Calculated properties

Crystal & Symmetry & Theory & non-SOC r2SCAN band gap [eV] \\
\hline
HfLiRbS3 & Cmcm, No. 63 & r2SCAN meta-GGA & 1.94 \\